With transition-state theory on optB88-vdW//r2SCAN+rVV10, we obtain for H2O adsorbed on a full inhibitor layer of butanethiol (bound by BuSH + OH* → C4H9S* + H2O; 5.7 per nm²) on native cobalt oxide, modelled as wurtzite CoO(0001) with 5.7 bridging OH/nm² (lateral cell area 1.40 nm², under 10 Pa of gas) (remark: r2SCAN+rVV10 missed its lab check on layers' densities and losses; includes a rearrangement of the surface; may be too slow, as its settled product isn't used; this method nearly closes the oxide's gap) a lg θ$_{eq}$ for molecular adsorption at 250 °C, with no reactions considered of -13.4. With transition-state theory on optB88-vdW//r2SCAN+rVV10, we obtain for Si(NCO)4 adsorbed on Ru (0001), bare (lateral cell area 1.01 nm², under 10 Pa of gas) (remark: not checked against measurements) a lg θ$_{eq}$ for molecular adsorption at 250 °C, with no reactions considered of 0.0.